[rev-vdW-DF2//r2SCAN+rVV10] amorphous WO3 with 4.1 OH per nm² (a model of tungsten's native oxide), carrying the product of O-H* + MoCp2H2 → O-MoH2(C5H5)* + CpH, reaction MoH2(C5H5)* + H2 → MoH3(C5H5)* + H* (with that H on an atom that held the fragment), 1.46 nm² cell (remark: not checked against measurements; its electronic state is in doubt; one patch of a glass that a learned potential made): energy of the adsorbed products relative to the separated reactants, with surface annealing = -0.21 eV
[transition-state theory on rev-vdW-DF2//r2SCAN+rVV10] β-Si3N4(0001) with 6.0 OH and 6.0 NH per nm², carrying the product of O-H* + Mo(NtBu)2(NMe2)2 → O-Mo(NtBu)2(NMe2)* + HNMe2, reaction Mo(NtBu)2(NMe2)* + H2 → MoH(NtBu)2* + HNMe2, A = 1.50 nm², P = 10 Pa (remark: not checked against measurements; the adsorbed and transition states count from slightly different forms of the surface; the precursor's own reaction is doubtful; the reference surface relaxed to a lower form; the slab has a lower form): log10 of the site-normalized net reaction rate in s⁻¹ at 150 °C, with competing channels neglected = -14.7, log10 of the site-normalized net reaction rate in s⁻¹ at 250 °C, with competing channels neglected = -11.4, log10 of the site-normalized net reaction rate in s⁻¹ at 350 °C, with competing channels neglected = -9.1, log10 of the site-normalized net reaction rate in s⁻¹ at 450 °C, with competing channels neglected = -7.5
[transition-state theory on r2SCAN+rVV10] bare TiN(100), H2 adsorbed on a full inhibitor layer of 1,3-dimethylimidazol-2-ylidene (bound by IMe → C5H7N2* + ½ H2; 3.4 per nm²), 1.78 nm² cell, gas at 10 Pa (remark: this method missed its lab check on layers' densities and losses): log10(equilibrium coverage) of the molecularly adsorbed species at 250 °C, as a fraction of sites and with reactions neglected = -7.8
[r2SCAN+rVV10] hydroxylated hexagonal La2O3(0001), with 10.0 OH per nm², reaction [C4H9S]* + Ru(tmm)(CO)3 → [C4H9S]Ru(tmm)(CO)2* + CO (Ru(tmm)(CO)3 = tricarbonyl(trimethylenemethane)ruthenium) at a full inhibitor layer of butanethiol (bound by BuSH + OH* → C4H9S* + H2O; 5.8 per nm²), less one molecule per cell,, 1.20 nm² cell (remark: not checked against measurements; other bonds change too; the slab has a lower form; the surface has many forms, and lower ones may exist): final-state energy with products adsorbed, relative to reactants at infinite separation = 1.87 eV, ΔE_rxn (separated reactants → separated products) = 1.90 eV
[rev-vdW-DF2//r2SCAN+rVV10] bare Mo(110) slab, reaction MoCl5 → MoCl4* + Cl* at a full inhibitor layer of benzenethiol (bound by PhSH → C6H5S* + ½ H2; 2.0 per nm²), less one molecule per cell,, lateral cell area: 1.54 nm² (remark: not checked against measurements; its electronic state is in doubt): activation barrier from the adsorbed state = 0.11 eV
[transition-state theory on r2SCAN+rVV10] bare W(110) slab, reaction [C4H9S]* + TaCl5 → Cl* + [C4H9S]TaCl4 at a full inhibitor layer of butanethiol (bound by BuSH → C4H9S* + ½ H2; 6.1 per nm²), less one molecule per cell,, A = 1.48 nm², P = 10 Pa (remark: not checked against measurements; from a constrained structure, not a true saddle; other bonds change too; the reference layer relaxed to a lower form; the top may be a constrained point on the way into the layer; with estimated vibrations): log10 of the reactive uptake coefficient at 400 °C = -7.1
[transition-state theory on optB88-vdW//r2SCAN+rVV10] bare Ru(0001) slab, reaction HfCp(NMe2)3 → C11H22HfN3* + H* (by C-H scission; HfCp(NMe2)3 = (cyclopentadienyl)tris(dimethylamido)hafnium) at a full inhibitor layer of 1-octanethiol (bound by OctSH → C8H17S* + ½ H2; 5.7 per nm²), A = 1.57 nm², P = 10 Pa (remark: not checked against measurements; from a constrained structure, not a true saddle; the final products' energy is unknown; the inhibitors move aside, over an unknown barrier; with estimated vibrations): log10 of the site-normalized net reaction rate in s⁻¹ at 150 °C, with competing channels neglected = -94.7, log10 of the site-normalized net reaction rate in s⁻¹ at 250 °C, with competing channels neglected = -77.9, log10 of the site-normalized net reaction rate in s⁻¹ at 350 °C, with competing channels neglected = -66.5
[transition-state theory on HSE06-D3(BJ)//r2SCAN+rVV10] Si0.5Ge0.5(100), with OH on each dimer's Si and H on its Ge, on alternate sides of the row, Mo(CO)6 adsorbed, 1.22 nm² cell, gas at 10 Pa (remark: not checked against measurements; one random arrangement of the alloy): log10(equilibrium coverage) of the molecularly adsorbed species at 250 °C, as a fraction of sites and with reactions neglected = -7.2
[ωB97M-V//r2SCAN+rVV10] amorphous HfO2 surface bearing 6.7 OH groups per nm², reaction Hf(NMe2)4 → HfC8H24N4(H)* (in which the surface's O-H bond parts, with what it took from the surface in brackets; Hf(NMe2)4 = tetrakis(dimethylamido)hafnium) at a full inhibitor layer of butanoic acid (bound by nPrCOOH + OH* → C4H7O2* + H2O; 5.0 per nm²), less one molecule per cell,, lateral cell area: 1.19 nm² (remark: not checked against measurements; one patch of a glass that a learned potential made): transition-state energy referenced to the reactants at infinite separation = 0.07 eV, activation barrier from the adsorbed state = 1.07 eV
[rev-vdW-DF2//r2SCAN+rVV10] bare Cu(111) slab, reaction Ru(EtCp)2 → C14H17Ru* + H* (by C-H scission; Ru(EtCp)2 = bis(ethylcyclopentadienyl)ruthenium) at a full inhibitor layer of 1,2,4-triazole (bound by triazole → C2H2N3* + ½ H2; 5.4 per nm²), less one molecule per cell,, lateral cell area: 1.48 nm² (remark: not checked against measurements; an unconfirmed saddle; the inhibitors move aside, over an unknown barrier): transition-state energy referenced to the reactants at infinite separation = 1.67 eV, activation barrier from the adsorbed state = 2.34 eV, TS energy on the inhibited surface relative to that on the uninhibited surface, each at its best site = 1.33 eV
[ωB97M-V//r2SCAN+rVV10] SiOCH model surface of methylated a-SiO2 (2.8 Si-CH3/nm², 1.4 OH/nm²), reaction [C9H17N2]* + Ru(tmm)(CO)3 → [C9H17N2]Ru(tmm)(CO)2* + CO (Ru(tmm)(CO)3 = tricarbonyl(trimethylenemethane)ruthenium) at a full inhibitor layer of 1,3-diisopropylimidazol-2-ylidene (bound by IiPr + H* → C9H17N2*; 0.7 per nm²), lateral cell area: 1.45 nm² (remark: not checked against measurements; a higher saddle may lie on the way; from a constrained structure, not a true saddle; one patch of a glass that a learned potential made; the slab may have a lower form): transition-state energy referenced to the reactants at infinite separation = 1.89 eV, activation barrier from the adsorbed state = 2.49 eV
[transition-state theory on ωB97M-V//r2SCAN+rVV10] amorphous Si2N2O with 1.7 NH2, 3.4 OH and 3.4 NH per nm², tetrakis(dimethylamido)hafnium adsorbed on a full inhibitor layer of (dimethylamino)trimethylsilane (bound by SiMe3(NMe2) + H* → SiC3H9* + C2H7N; 2.5 per nm²), 1.18 nm² cell (remark: not checked against measurements; one patch of a glass that a learned potential made; the slab has a lower form; with estimated vibrations): log10 of the first-order rate constant for molecular desorption in s⁻¹ at 150 °C = 10.4, log10 of the first-order rate constant for molecular desorption in s⁻¹ at 250 °C = 12.1
[transition-state theory on optB88-vdW//r2SCAN+rVV10] amorphous Al2O3 surface bearing 7.2 OH groups per nm², WOCl4 adsorbed on a full inhibitor layer of (dimethylamino)trimethylsilane (bound by SiMe3(NMe2) + H* → SiC3H9* + C2H7N; 2.7 per nm²), less one molecule per cell,, lateral cell area: 1.11 nm² (remark: not checked against measurements; one patch of a glass that a learned potential made; the adsorbed precursor has a lower state, perhaps behind a barrier; the slab has a lower form; with estimated vibrations): kB T² d ln k_des/dT for molecular desorption at 400 °C = 1.44 eV, log10 of the first-order rate constant for molecular desorption in s⁻¹ at 250 °C = 3.8, log10 of the first-order rate constant for molecular desorption in s⁻¹ at 400 °C = 6.9, log10 of the first-order rate constant for molecular desorption in s⁻¹ at 550 °C = 8.9
[transition-state theory on ωB97M-V//r2SCAN+rVV10] amorphous InGaZnO4 surface bearing 6.9 OH groups per nm², methoxo(methyl)bis(methylcyclopentadienyl)hafnium adsorbed, A = 1.16 nm², P = 10 Pa (remark: not checked against measurements; one patch of a glass that a learned potential made; the slab has a lower form): log10(equilibrium coverage) of the molecularly adsorbed species at 250 °C, as a fraction of sites and with reactions neglected = -3.2
[transition-state theory on optB88-vdW//r2SCAN+rVV10] wurtzite CoO(0001) with 5.7 bridging OH per nm² (a model of cobalt's native oxide), carrying the product of MoOF4 → MoOF3* + F*, reaction MoOF3* + H2 → MoHOF2* + HF, A = 1.40 nm², P = 10 Pa (remark: not checked against measurements; a lower path may exist; a spin crossing wasn't calculated; its electronic state is in doubt; the precursor's own reaction is doubtful; the products lie above the transition state; the saddle covers only part of the step; this method nearly closes the oxide's gap): log10 of the site-normalized net reaction rate in s⁻¹ at 150 °C, with competing channels neglected = -13.8, log10 of the site-normalized net reaction rate in s⁻¹ at 250 °C, with competing channels neglected = -10.1, log10 of the site-normalized net reaction rate in s⁻¹ at 350 °C, with competing channels neglected = -7.7, log10 of the site-normalized net reaction rate in s⁻¹ at 450 °C, with competing channels neglected = -6.0
[transition-state theory on r2SCAN+rVV10 (no better than guessing on published processes)] Si(100)-(2×1), with one NH2 and one H on each dimer, and every NH2 on the same side of the row versus amorphous SiO2 with 4.1 OH per nm², initial uptake of Mo(CO)6 with no inhibitor, precursor pressure of 10 Pa (remark: this method missed its lab check on sticking probabilities; first steps on ideal surfaces, not a film's selectivity; one patch of a glass that a learned potential made; the slab has a lower form; this approach missed its lab check on selectivity): log₁₀ uptake-rate ratio, nitrided Si to SiO2, at 150 °C = -5.5, log₁₀ uptake-rate ratio, nitrided Si to SiO2, at 250 °C = -4.4, log₁₀ uptake-rate ratio, nitrided Si to SiO2, at 350 °C = -3.7